| Formula | System | Method | Remark | log10 uptake rate on Co(0001) minus log10 uptake rate on SiOCH at 250 °C | log10 uptake rate on Co(0001) minus log10 uptake rate on SiOCH at 350 °C |
|---|---|---|---|---|---|
| bare Co(0001) versus methylated amorphous SiO₂ (a model of SiOCH), with 2.8 Si-CH₃ and 1.4 OH per nm² | initial uptake of bis(ethylcyclopentadienyl)ruthenium after the inhibitor acetylacetone (enol) (100 Pa; a full layer wherever it stays), precursor at 10 Pa | transition-state theory on r²SCAN+rVV10 (no better than guessing on published processes) | this method missed its lab check on sticking probabilities; first steps on ideal surfaces, not a film's selectivity; one patch of a glass that a learned potential made; the slab may have a lower form; this approach missed its lab check on selectivity; uptake on Co(0001) may be too high; uptake on SiOCH may be too high | -4.7 | -4.8 |